Calculated properties

dissociation of adsorbed HCOOH into adsorbed HCOO and H on Ru(10-15) at an EtCp precoverage of 1.8 nm⁻², 1.69 nm² cell; RPBE//rev-vdW-DF2 (remark: the clean surface's cell may differ in width); energy of the transition state less that on the clean surface, both relative to the gas: 0.15 eV